Calculated properties

- Pt₂Al₃ (space group P3̄m1), Fe_{Al} center (6-fold site), substitution level 1/18: HSE substitution energy E_sub 1.5 eV
- ScCuSe₂, (110) slab, ≈11-Å-thick layer with the outermost Se substituted by Te, indices in the ordered crystal's lattice basis: DFT-LDA ionization potential 5.3 eV
- Ru4FeAl5 (space group P4/mmm): HSE net magnetic moment μ 0.3 μ_B/atom
- NbW₂Mo, (010) slab, ≈9-Å-thick layer with the outermost Mo substituted by Co, indices in the ordered crystal's lattice basis: GGA-PBEsol mean NN distance 2.605 Å, thickness excluding van der Waals radii 6.721 Å, nearest-neighbor distance between a substituted site and the rest of the film 2.478 Å
- Ge5Si3C2 (space group Imm2): HSE calculated band gap 0.0 eV
- B₂PAs (space group I4̄2d), Sn_{As} center, substitution level 1/10: r²SCAN lattice parameter along the a axis 4.685 Å, lattice constant c 9.329 Å, average distance from the impurity site to the 4 nearest atoms 2.214 Å, relative change in mean atomic volume 1.355 %
- NbW3Mo2C3 (space group P3m1): r²SCAN lattice parameter along the a axis 3.071 Å, lattice constant c 14.03 Å
- Fe₂Pt₅Ni₃ (space group P4/mmm): r²SCAN lattice parameter along the a axis 2.715 Å, lattice constant c 18.24 Å
- Zr5Al (space group P-62m): r²SCAN density 6.046 g/cm³, mean NN distance 3.072 Å, lattice parameter along the a axis 5.496 Å, lattice constant c 5.072 Å, mean nearest-neighbour (NN) distance of zirconium for a coordination number of 12 3.157 Å
- YAg2Al2 (space group P4/nmm): GGA-PBEsol mean atomic volume 19 Å³/atom
- Ca2Pd4Ge3Si (space group P-4m2), neutral Pd vacancy (site 3 of 3), 30-atom cell: BEEF-vdW near-Fermi-level density of states (DOS, window half-width ≈ 0.4 eV) 0.475 states/eV per atom
- Ti₉GeTe₁₇ (space group R3m): HSE near-Fermi-level density of states (DOS, window half-width ≈ 0.4 eV) 0.282 states/eV per atom
- SrCa₂Cu₉ (100) (space group C2/m), d_slab = 4.2 Å: optB88-vdW (remark: doubtful: it includes the strain energy of another functional's geometry) surface energy σ 1.3 J/m^2
- ordered Ga₀.₅Al₀.₅P (space group C2), neutral P_{Ga} center (site 1 of 4), 32-atom supercell, elemental reference states: DFT-LDA (remark: doubtful: it includes the strain energy of another functional's geometry) ΔE_f 2.5 eV
- Mn3Ni (space group I4/mmm): AM05 (remark: doubtful: the cell isn't fully relaxed) net magnetic moment μ 0.3 μ_B/atom
- NaBiZr₂O₆ (space group R3), Sb_{Bi} center, substitution level 1/4: PET-OMat-S (machine-learned potential) substitution energy E_sub 0.1 eV